According to PBE, Cr₃WO₈ (Pm) ((001)-plane biaxial strain: -0.5%) has an electronic DOS in a window of about ±0.4 eV centered on the Fermi energy of 0.327 states/eV per atom, a spin polarisation in the vicinity of the Fermi level of 77.37 %, a largest atomic spin magnetic moment of 2.124 Bohr magnetons, a strain energy of 0.333 meV per atom and an average in-plane stress (σxx + σyy)/2 (tensile > 0) of -1.027 GPa.
At the PBE level, rhombohedral antimony (initially R-3m) (remark: doubtful) shows an electronic DOS in a window of about ±0.4 eV centered on the Fermi energy of 0.186 states/eV per atom.
At the optB88-vdW level, NbV₂TiO₈ (Immm) shows an electronic DOS in a window of about ±0.4 eV centered on the Fermi energy of 0.469 states/eV per atom, a spin polarisation in the vicinity of the Fermi level of 90.95 % and a largest atomic spin magnetic moment of 1.307 Bohr magnetons.
According to PBE, ScBAs₂ (Cm) ((001)-plane biaxial strain: +3%) has an electronic DOS in a window of about ±0.4 eV centered on the Fermi energy of 0.249 states/eV per atom.
According to WC, Fe2PtPd9 (P4/mmm) has an electronic DOS in a window of about ±0.4 eV centered on the Fermi energy of 1.025 states/eV per atom, a spin polarisation in the vicinity of the Fermi level of -24.57 % and a largest atomic spin magnetic moment of 3.192 Bohr magnetons.
According to PBEsol, VWTi₂O₈ (Cmmm) (remark: not the ground state) has an electronic DOS in a window of about ±0.4 eV centered on the Fermi energy of 0.492 states/eV per atom, a spin polarisation in the vicinity of the Fermi level of 40.97 % and a largest atomic spin magnetic moment of 1.363 Bohr magnetons.
At the optB88-vdW level, Ta₂HfC₃ (C2/m) shows an electronic DOS in a window of about ±0.4 eV centered on the Fermi energy of 0.269 states/eV per atom.
At the RPBE level, NiCo₃Si₈ (C2/m) ((100) biaxial strain, ε∥ = +3%, ε⊥ = 0) shows an electronic DOS in a window of about ±0.4 eV centered on the Fermi energy of 0.297 states/eV per atom.
At the PBEsol level, Ni₁₂PtFe₂Mn (R-3m) shows an electronic DOS in a window of about ±0.4 eV centered on the Fermi energy of 1.070 states/eV per atom, a spin polarisation in the vicinity of the Fermi level of -40.92 % and a largest atomic spin magnetic moment of 2.947 Bohr magnetons.
According to PBE, Mo₂Ti₂ZrHfN₆ (Pm) ((001)-plane biaxial strain: -2%) has an electronic DOS in a window of about ±0.4 eV centered on the Fermi energy of 0.355 states/eV per atom, a strain energy of 11.98 meV per atom and an average in-plane stress (σxx + σyy)/2 (tensile > 0) of -8.980 GPa.
According to r2SCAN, TaNSe (P2₁/c) (-1.6% strain applied along the [010] axis) has an electronic DOS in a window of about ±0.4 eV centered on the Fermi energy of 0.122 states/eV per atom.
According to PBE+D3(BJ), NbTaS₄ (P-3m1) has an electronic DOS in a window of about ±0.4 eV centered on the Fermi energy of 0.470 states/eV per atom.
At the BLYP level, MgNiCr4O8 (F-43m) shows an electronic DOS in a window of about ±0.4 eV centered on the Fermi energy of 0.590 states/eV per atom, a spin polarisation in the vicinity of the Fermi level of 14.27 % and a largest atomic spin magnetic moment of 2.330 Bohr magnetons.
According to PBE+D3(BJ), ReWTa₂S₈ (Pmm2) ((010)-plane biaxial strain: +2%) has an electronic DOS in a window of about ±0.4 eV centered on the Fermi energy of 0.216 states/eV per atom, a strain energy of 11.49 meV per atom and an average in-plane stress (σxx + σyy)/2 (tensile > 0) of 5.153 GPa.
According to PBEsol, ZnFe₂LiAs₂ (Pmma) has an electronic DOS in a window of about ±0.4 eV centered on the Fermi energy of 0.593 states/eV per atom.
According to revTPSS, δ-molybdenum mononitride (P6₃mc) (remark: doubtful: the average over energy may be far from the value at the Fermi level itself, and can even change the other way) has an electronic DOS in a window of about ±0.4 eV centered on the Fermi energy of 0.401 states/eV per atom.
At the PBE level, Mn3InC (Pm-3m) (spins ferromagnetic) shows an electronic DOS in a window of about ±0.4 eV centered on the Fermi energy of 0.897 states/eV per atom, a spin polarisation in the vicinity of the Fermi level of -30.52 % and a largest atomic spin magnetic moment of 1.435 Bohr magnetons.
According to LDA, Ga₃Re (P4₂/mnm) has an electronic DOS in a window of about ±0.4 eV centered on the Fermi energy of 0.500 states/eV per atom.
According to r2SCAN, CrOsO6 (P4/mbm) has an electronic DOS in a window of about ±0.4 eV centered on the Fermi energy of 0.419 states/eV per atom.
According to LAK, NbWTe₄ (P2₁/m) has an electronic DOS in a window of about ±0.4 eV centered on the Fermi energy of 0.346 states/eV per atom.
At the optB88-vdW level, W₃HfS₄O₄ (Cmmm) ((001)-plane biaxial strain: -0.75%) shows an electronic DOS in a window of about ±0.4 eV centered on the Fermi energy of 0.412 states/eV per atom.
At the r2SCAN level, Zr₅HfN₆ (P-6m2) ((10-10) biaxial strain, ε∥ = +3.6%, ε⊥ = 0) shows an electronic DOS in a window of about ±0.4 eV centered on the Fermi energy of 0.303 states/eV per atom, a strain energy of 56.49 meV per atom and an average in-plane stress (σxx + σyy)/2 (tensile > 0) of 19.51 GPa.
According to PBEsol, B2 ZnCu has an electronic DOS in a window of about ±0.4 eV centered on the Fermi energy of 0.253 states/eV per atom.
At the r2SCAN level, Mo₂WN₃ (P-3m1) shows an electronic DOS in a window of about ±0.4 eV centered on the Fermi energy of 0.448 states/eV per atom and an energy relative to the ordered P-6m2 structure of -2.525 meV per atom.
According to PBEsol, BiIn₂HgMg₂ (Pm) has an electronic DOS in a window of about ±0.4 eV centered on the Fermi energy of 0.403 states/eV per atom.
According to rVV10, GeBiGa₃Te₇ (P3m1) ((0001)-plane biaxial strain: +0.75%) (remark: doubtful: the average over energy may be far from the value at the Fermi level itself, and can even change the other way) has an electronic DOS in a window of about ±0.4 eV centered on the Fermi energy of 0.468 states/eV per atom.
According to PBEsol, TaSTe (F-43m) (constrained to the ReSTe lattice) (remark: doubtful: the average over energy may be far from the value at the Fermi level itself, and can even change the other way) has an electronic DOS in a window of about ±0.4 eV centered on the Fermi energy of 0.652 states/eV per atom.
At the r2SCAN level, Nb₂TaN₃ (P2/m) shows an electronic DOS in a window of about ±0.4 eV centered on the Fermi energy of 0.427 states/eV per atom.
According to PBEsol, CsTe2Se6 (R-3m) has an electronic DOS in a window of about ±0.4 eV centered on the Fermi energy of 0.505 states/eV per atom.
According to PBE, Mo₃W (C2/m) (ordered variant in Immm) has an electronic DOS in a window of about ±0.4 eV centered on the Fermi energy of 0.607 states/eV per atom and an energy relative to the ordered P2/m structure of -1.483 meV per atom.
At the PBEsol level, Sn₃ZrSe₈ (R-3m) (remark: doubtful) shows an electronic DOS in a window of about ±0.4 eV centered on the Fermi energy of 0.268 states/eV per atom.
According to r2SCAN, Co3TlN (Pm-3m) (spins ferromagnetic) has an electronic DOS in a window of about ±0.4 eV centered on the Fermi energy of 0.494 states/eV per atom, a spin polarisation in the vicinity of the Fermi level of -45.88 % and a largest atomic spin magnetic moment of 1.167 Bohr magnetons.